DFT results

r²SCAN predicts that strontium sulfite in P21/m, monoclinic (at T = 600 K) has a 4ph percentage of the scattering rate of heat-carrying modes of 24 and a coherences' conductivity κC as a percentage of total lattice thermal conductivity of 21.
r²SCAN predicts that Mg4P6N12S in I-43m (at 300 K) has a 4ph percentage of the scattering rate of heat-carrying modes of 3.
r²SCAN gives Sr2OsH6 in Fm-3m, cubic (at T = 300 K) a 4ph percentage of the scattering rate of heat-carrying modes of 23.
r²SCAN gives BaAlGeH in P3m1, trigonal (at T = 600 K) a 4ph percentage of the scattering rate of heat-carrying modes of 19.
r²SCAN predicts that Na3Mg(CO3)(PO4) in P21/m (at 300 K) has a 4ph percentage of the scattering rate of heat-carrying modes of 15 and a coherences' conductivity κC as a percentage of total lattice thermal conductivity of 27.
r²SCAN gives KBeP3O9 in P212121, orthorhombic (at T = 300 K) a 4ph percentage of the scattering rate of heat-carrying modes of 13 and a coherences' conductivity κC as a percentage of total lattice thermal conductivity of 33.
r²SCAN predicts that barium selenate in I41/a, tetragonal (at T = 300 K) has a 4ph percentage of the scattering rate of heat-carrying modes of 13 and a coherences' conductivity κC as a percentage of total lattice thermal conductivity of 16.
r²SCAN predicts that davidlloydite (Zn3(AsO4)2·4H2O) (at T = 300 K) has a 4ph percentage of the scattering rate of heat-carrying modes of 9 and a coherences' conductivity κC as a percentage of total lattice thermal conductivity of 12.
r2SCAN+U predicts that iron(III) phosphite in P63/m, hexagonal (at T = 600 K) has a 4ph percentage of the scattering rate of heat-carrying modes of 17 and a coherences' conductivity κC as a percentage of total lattice thermal conductivity of 21.
r²SCAN gives Tl3PO4 in P63 (at 300 K) a 4ph percentage of the scattering rate of heat-carrying modes of 16 and a coherences' conductivity κC as a percentage of total lattice thermal conductivity of 22.
r2SCAN+rVV10 gives CsPO2S in P-1, triclinic (at T = 300 K) a 4ph percentage of the scattering rate of heat-carrying modes of 13 and a coherences' conductivity κC as a percentage of total lattice thermal conductivity of 27.
r²SCAN gives BaZn(CN2)2 in Pbca, orthorhombic (at T = 300 K) a 4ph percentage of the scattering rate of heat-carrying modes of 3 and a coherences' conductivity κC as a percentage of total lattice thermal conductivity of 14.
r²SCAN predicts that K3NpO4(OH)2·2H2O in P21/c, monoclinic (at T = 300 K) has a 4ph percentage of the scattering rate of heat-carrying modes of 8 and a coherences' conductivity κC as a percentage of total lattice thermal conductivity of 32.
r²SCAN gives samarium hydroxide sulfate in P21/c, monoclinic (at T = 300 K) a 4ph percentage of the scattering rate of heat-carrying modes of 8 and a coherences' conductivity κC as a percentage of total lattice thermal conductivity of 13.
r²SCAN gives Na2S2O8 in P-1 (at 300 K) a 4ph percentage of the scattering rate of heat-carrying modes of 19 and a coherences' conductivity κC as a percentage of total lattice thermal conductivity of 20.
r²SCAN gives manganese hexacyanoosmate(II) in P-31m, trigonal (at T = 300 K) a 4ph percentage of the scattering rate of heat-carrying modes of 13 and a coherences' conductivity κC as a percentage of total lattice thermal conductivity of 7.
r²SCAN gives SbB3O6 in C2, monoclinic (at T = 300 K) a 4ph percentage of the scattering rate of heat-carrying modes of 6 and a coherences' conductivity κC as a percentage of total lattice thermal conductivity of 3.
r²SCAN gives strontium mononitride in C2/m, monoclinic (at T = 300 K) a 4ph percentage of the scattering rate of heat-carrying modes of 10.
r²SCAN predicts that SrTc2O8 in R-3, rhombohedral (at T = 300 K) has a 4ph percentage of the scattering rate of heat-carrying modes of 14 and a coherences' conductivity κC as a percentage of total lattice thermal conductivity of 15.
r²SCAN gives RbZn2(BO3)Cl2 in R32, rhombohedral (at T = 300 K) a 4ph percentage of the scattering rate of heat-carrying modes of 16 and a coherences' conductivity κC as a percentage of total lattice thermal conductivity of 13.
r²SCAN predicts that moganite-type AlPO4 in P2/c (at 300 K) has a 4ph percentage of the scattering rate of heat-carrying modes of 6 and a coherences' conductivity κC as a percentage of total lattice thermal conductivity of 11.
r²SCAN predicts that BaB2S3O13 in Pnma, orthorhombic (at T = 300 K) has a 4ph percentage of the scattering rate of heat-carrying modes of 8 and a coherences' conductivity κC as a percentage of total lattice thermal conductivity of 13.
r²SCAN predicts that CaCu3Ti4O12 in Im-3 (at 600 K) has a 4ph percentage of the scattering rate of heat-carrying modes of 15 and a coherences' conductivity κC as a percentage of total lattice thermal conductivity of 37.
r²SCAN gives KHC3O2 in P21/c, monoclinic (at T = 300 K) a 4ph percentage of the scattering rate of heat-carrying modes of 14 and a coherences' conductivity κC as a percentage of total lattice thermal conductivity of 19.